Simulation summary

DFT (r2SCAN) gives a neutral vacant aluminum site (Vac$_{\mathrm{Al}}$) in monoclinic ordered Sc$_{0.25}$Al$_{0.75}$N (#8) (Al-rich) a ΔE$_f$ of 9.01 eV.
DFT (r2SCAN) predicts that a neutral vacant oxygen site (Vac$_{\mathrm{O}}$) in triclinic copper molybdenum oxide Cu$_3$Mo$_2$O$_9$ (#2) (O-rich) has a ΔE$_f$ of 2.43 eV.
r²SCAN+rVV10 predicts that a neutral Zn vacancy in Ag2ZnSiTe2Se2 (C2) (Zn-rich) has a ΔE$_f$ of 1.72 eV.
DFT (r2SCAN) predicts that a neutral vacant ruthenium site (Vac$_{\mathrm{Ru}}$) in tetragonal lithium ruthenium germanide LiRuGe$_4$ (#140) (Ru-rich) has a ΔE$_f$ of 3.13 eV.
DFT (r2SCAN) predicts that a neutral vacant nitrogen site (Vac$_{\mathrm{N}}$) in monoclinic scandium hafnium nitride Sc$_3$Hf$_2$N$_4$ (#12) (N-rich) has a ΔE$_f$ of 4.55 eV.
hybrid DFT (HSE06) predicts that a neutral vacant oxygen site (Vac$_{\mathrm{O}}$) in orthorhombic thallium tin oxide Tl$_2$SnO$_3$ (#62) (O-rich) has a ΔE$_f$ of 3.10 eV.
DFT (r2SCAN) gives a neutral vacant oxygen site (Vac$_{\mathrm{O}}$) in 2H-BaCoO$_3$ (#194) (O-rich) a ΔE$_f$ of 2.28 eV.
DFT (r2SCAN) gives a neutral O vacancy in ScTaO4 (I41md) (O-rich) a ΔE$_f$ of 7.02 eV.
r²SCAN+rVV10 gives a neutral vacant sulfur site (Vac$_{\mathrm{S}}$) in 1T-PtS$_2$ (S-rich) a ΔE$_f$ of 2.08 eV.
DFT (r2SCAN) gives a neutral vacant oxygen site (Vac$_{\mathrm{O}}$) in monoclinic lanthanum magnesium ruthenium oxide La$_2$MgRuO$_6$ (#14) (O-rich) a ΔE$_f$ of 4.71 eV.
DFT (r2SCAN) predicts that a neutral vacant oxygen site (Vac$_{\mathrm{O}}$) in trigonal BiInTeO$_6$ (#163) (O-rich) has a ΔE$_f$ of 2.77 eV.
DFT (r2SCAN) gives a neutral vacant selenium site (Vac$_{\mathrm{Se}}$) in hexagonal thallium molybdenum selenide TlMo$_3$Se$_3$ (#176) (Se-rich) a ΔE$_f$ of 3.25 eV.
HSE06+D3 gives a neutral vacant sulfur site (Vac$_{\mathrm{S}}$) in orthorhombic bismuth aluminum sulfide BiAlS$_3$ (#40) (S-rich) a ΔE$_f$ of 2.76 eV.
DFT (r2SCAN) gives a neutral vacant sulfur site (Vac$_{\mathrm{S}}$) in monoclinic Sc$_6$GeS$_5$ (#12) (S-rich) a ΔE$_f$ of 4.38 eV.
r²SCAN+rVV10 predicts that a neutral Se vacancy in Mg4TeSe3 (R-3m) (Se-rich) has a ΔE$_f$ of 4.52 eV.
DFT (r2SCAN) predicts that a neutral vacant nitrogen site (Vac$_{\mathrm{N}}$) in hexagonal platinum titanium nitride PtTi$_3$N$_2$ (#194) (N-rich) has a ΔE$_f$ of 3.66 eV.
r²SCAN+rVV10 predicts that a neutral Te vacancy in Zn3In2Te6 (C2) (Te-rich) has a ΔE$_f$ of 2.15 eV.
r²SCAN+rVV10 gives a neutral vacant aluminum site (Vac$_{\mathrm{Al}}$) in orthorhombic ordered In$_{0.2}$Al$_{0.8}$Sb (#44) (Al-rich) a ΔE$_f$ of 2.86 eV.
r²SCAN+U predicts that a neutral W vacancy in NiWO4 (P2/c) (W-rich) has a ΔE$_f$ of 12.95 eV.
DFT (r2SCAN) predicts that a neutral vacant nitrogen site (Vac$_{\mathrm{N}}$) in orthorhombic Mg$_2$GaPN$_4$ (#31) (N-rich) has a ΔE$_f$ of 3.83 eV.
r²SCAN+U predicts that a neutral vacant oxygen site (Vac$_{\mathrm{O}}$) in monoclinic Li$_4$Co$_2$Si$_3$O$_{10}$ (#15) (O-rich) has a ΔE$_f$ of 5.50 eV.
DFT (r2SCAN) predicts that a neutral vacant silicon site (Vac$_{\mathrm{Si}}$) in monoclinic K$_6$Si$_2$O$_7$ (#14) (Si-rich) has a ΔE$_f$ of 12.07 eV.
DFT (PBEsol) predicts that a neutral vacant gallium site (Vac$_{\mathrm{Ga}}$) in CuPt-ordered Ga$_{0.5}$Al$_{0.5}$As (#160) (Ga-rich) has a ΔE$_f$ of 3.51 eV.
DFT (r2SCAN) gives a neutral vacant nitrogen site (Vac$_{\mathrm{N}}$) in orthorhombic yttrium tungsten nitride YWN$_2$ (#62) (N-rich) a ΔE$_f$ of 2.30 eV.